First-principles data

formula	space group	system	theory	volumetric strain [%]
PbZnSSe	P4/mmm	at 2 GPa	r2SCAN	-2.977